Calculated properties

CF3COOH adsorbed on OH-terminated amorphous SiO$_{2}$ (4.1 OH nm⁻²) (cell footprint 1.45 nm²) was studied in optB88-vdW//r2SCAN+rVV10 (remark: not checked against measurements; one patch of a glass that a learned potential made; the slab has a lower form), where its molecular E$_{ads}$, negative for exothermic adsorption equals -1.11 eV. Within r2SCAN+rVV10, tricarbonyl(trimethylenemethane)ruthenium adsorbed on a full inhibitor layer of (dimethylamino)trimethylsilane (bound by SiMe3(NMe2) → SiC5H14N* + ½ H2; 2.0 per nm²), less one molecule per cell, on clean W(110) (cell footprint 1.48 nm²) (remark: not checked against measurements) is found to have a molecular E$_{ads}$, negative for exothermic adsorption of -5.18 eV. Within optB88-vdW//r2SCAN+rVV10, tetrakis(dimethylamido)titanium adsorbed on a full inhibitor layer of (dimethylamino)trimethylsilane (bound by SiMe3(NMe2) → SiC5H14N* + ½ H2; 1.9 per nm²), less one molecule per cell, on clean Ru(0001) (cell footprint 1.57 nm²) (remark: not checked against measurements) is found to have a molecular E$_{ads}$, negative for exothermic adsorption of -1.60 eV.